DFT results

bilayer of PtSSe (Se-Pt-S from the bottom) on H-MoTe2 midway between AbA BcA and AbA CaB stacking, atomic planes listed from the bottom, A/B/C for anions, layers strained to share one in-plane unit cell by r²SCAN+rVV10 (remark: not checked against measurements) => energy relative to AbA BcA stacking 19.96 meV per unit cell, interlayer spacing between the facing atomic planes 3.474 Å, electrostatic potential step (vacuum above minus below) -842.5 mV